First-principles data

[r2SCAN meta-GGA] PdCuAg14 (Amm2): shortest Cu–Ag distance = 2.82 Å, shortest Pd–Ag distance = 2.83 Å, shortest Ag–Ag bond length = 2.84 Å
[r2SCAN meta-GGA] KMg₂AlF₈ (C2/m): shortest Al–F distance = 1.78 Å, shortest Mg–F distance = 1.93 Å, shortest K–F distance = 2.56 Å
[r2SCAN meta-GGA] Sc₂TaC₃ (C2/m): shortest Ta–C distance = 2.21 Å, shortest Sc–C distance = 2.27 Å
[r2SCAN meta-GGA] skutterudite Sn₃Ir₂S₃: shortest Ir–S distance = 2.41 Å, shortest Sn–Ir distance = 2.55 Å, shortest Sn–S distance = 2.56 Å
[r2SCAN meta-GGA] Mg₆NiIn₃ (Pnnm): shortest Mg–Ni distance = 2.57 Å, shortest Mg–In distance = 2.85 Å
[r2SCAN meta-GGA] Hf₂NbC₂ (C2/c): shortest Nb–C distance = 2.15 Å, shortest Hf–C distance = 2.26 Å
[r2SCAN meta-GGA] Ca₂OsN₄ (P2₁): shortest Os–N distance = 1.76 Å, shortest Ca–N distance = 2.38 Å
[r²SCAN+U] Pb₂CeMnO₆ (C2/m): shortest Mn–O distance = 1.91 Å, shortest Ce–O distance = 2.17 Å, shortest Pb–O distance = 2.51 Å
[r2SCAN meta-GGA] BaSrAmSbO₆ (P-1): shortest Sb–O distance = 1.99 Å, shortest Am–O distance = 2.29 Å, shortest Sr–O distance = 2.59 Å, shortest Ba–O distance = 2.70 Å
[r²SCAN+rVV10] Cs₂CuCl₄ (cesium tetrachlorocuprate(II)) (Pnma): shortest Cu–Cl distance = 2.22 Å, shortest Cs–Cl distance = 3.42 Å
[r2SCAN meta-GGA] Ca2RuGa3 (P63/mmc): shortest Ga–Ga bond length = 2.64 Å, shortest Ru–Ga distance = 2.65 Å, shortest Ca–Ga distance = 3.09 Å
[r2SCAN meta-GGA] LaCuSi (P-6m2): shortest Cu–Si distance = 2.41 Å, shortest La–Cu distance = 3.22 Å
[r2SCAN meta-GGA] Zr₅Zn₂ (C2/c): shortest Zr–Zn distance = 2.84 Å
[r2SCAN meta-GGA] LaCo₂P₂ (P4/nmm): shortest Co–P distance = 2.25 Å, shortest La–P distance = 3.03 Å
[r2SCAN meta-GGA] ZrCoAl₂ (Pnma): shortest Co–Al distance = 2.41 Å, shortest Zr–Co distance = 2.59 Å
[r2SCAN meta-GGA] TiAgAl (Imma): shortest Ag–Al distance = 2.60 Å, shortest Ti–Al distance = 2.99 Å